{"formula": "the aqueous cleavage of the Si-O bond of SiH3-OH by OH⁻", "case": "3 further explicit waters, etchant at 1 mol/L, associative path", "xc": "B3LYP-D4/C-PCM", "remark": "this method missed its lab check", "Gibbs free energy rise ΔG (25 °C, between the two barrier-defining points of ωB97M-V) [kJ/mol]": 59.5}
{"formula": "the reaction SiFI2* → SiI2* + F* on Si-terminated HfSi(210) (axes b < c < a)", "xc": "RPBE//rev-vdW-DF2", "remark": "not checked against measurements", "reaction energy E_rxn, non-interacting separate adsorbates [eV]": -0.23}
{"formula": "α-quartz GeO₂", "case": "Mg_Ge center, total spin moment of 0 μB in the 0 charge state and 1 μB in the -1 charge state, with a metastable structure in the 0 charge state", "xc": "hybrid DFT (HSE06)", "remark": "it has rearranged away from the named sites", "mass-weighted lattice relaxation ΔQ between the 0 and -1 charge states [amu^½ Å]": 9.88, "maximum atomic displacement between charge states 0 and -1 [angstrom]": 0.97}
{"formula": "4-atom Mn cluster on bare C54-TiSi₂(001)", "case": "most stable structure located, not reacted with the substrate", "xc": "DFT-PBEsol", "remark": "the same calculation in r2SCAN+rVV10 missed its lab check; rests on an intact structure that is metastable against reacting with the surface; its magnetic state differs between methods; the thin slab distorts; the surface is metastable, as it has a lower form", "average adatom–adatom binding energy per atom of the cluster, isolated-adatom reference (positive = attractive) [eV]": 0.61, "adatom detachment energy (one atom, final state an isolated adatom) [eV]": 0.58, "cluster binding energy per atom with respect to atoms in vacuum (> 0 if bound) [eV]": 3.69, "binding energy relative to separate adsorbed clusters of 2 and 2 atoms (positive if bound) [eV]": 0.74}